Pd3Ag2Sb in Cmmm / r2SCAN / electronic density of states near the Fermi level (within about 0.2 eV) 0.408 states/eV per atom
Pt5Ni2 in I4/mmm, +1.5% uniaxial strain along [110], other dimensions held / r2SCAN / electronic density of states near the Fermi level (within about 0.2 eV) 1.197 states/eV per atom / degree of spin polarisation around EF -28.95 % / maximum local spin moment 0.839 μB
TiFe3Al2 in P4/mmm, -3.6% biaxial strain in the (001) plane, other dimensions held / MN15-L / electronic density of states near the Fermi level (within about 0.2 eV) 0.595 states/eV per atom / degree of spin polarisation around EF -43.54 % / maximum local spin moment 2.243 μB
ReZrSe4 in Cmmm / r2SCAN / electronic density of states near the Fermi level (within about 0.2 eV) 0.496 states/eV per atom / degree of spin polarisation around EF -6.30 % / maximum local spin moment 1.510 μB
TaTiMoPd in P4mm, +3% shear strain between [100] and [001] / PBEsol / electronic density of states near the Fermi level (within about 0.2 eV) 0.779 states/eV per atom / average Fermi velocity 3.453 10⁵ m/s / ΔE vs. the undeformed cell 2.711 meV/atom / τ 1.835 GPa
Sr3Mn2O5 in Immm / PBEsol / electronic density of states near the Fermi level (within about 0.2 eV) 0.168 states/eV per atom / degree of spin polarisation around EF -21.64 % / maximum local spin moment 3.134 μB
MnCo2Ge in Fm-3m, +3% biaxial strain in the (001) plane, other dimensions held / PBEsol / electronic density of states near the Fermi level (within about 0.2 eV) 0.349 states/eV per atom / average Fermi velocity 4.758 10⁵ m/s / degree of spin polarisation around EF 92.58 % / maximum local spin moment 3.065 μB / MAE per atom (> 0 for easy axis) -0.008 meV/atom / E_MCA/V (easy axis positive) -0.108 MJ/m³; vs experiment: unstrained MnCo2Ge (Fm-3m): ordered moment = 3.61 μB (for Mn, spin moment, neutron scattering)
Ti3Ru5 in P4/mmm / PBEsol / electronic density of states near the Fermi level (within about 0.2 eV) 0.855 states/eV per atom / VRH shear modulus G 108.4 GPa / isotropic Young's modulus in the Voigt–Reuss–Hill (VRH) scheme 283.7 GPa / stiffness matrix element C11 412.7 GPa / stiffness matrix element C12 165.3 GPa / stiffness matrix element C13 168.5 GPa
Pd7Al in Fm-3m / LDA / electronic density of states near the Fermi level (within about 0.2 eV) 1.288 states/eV per atom
Y2HgAl in P4/mmm, on the lattice of Y2ZnAl / HSE06 / electronic density of states near the Fermi level (within about 0.2 eV) 0.311 states/eV per atom / average Fermi velocity 5.919 10⁵ m/s
HfCuPb in P63/mmc, on the lattice of HfCuSn / PBEsol / electronic density of states near the Fermi level (within about 0.2 eV) 0.332 states/eV per atom
HfTa2NbC3 in R3m / MS0 / electronic density of states near the Fermi level (within about 0.2 eV) 0.507 states/eV per atom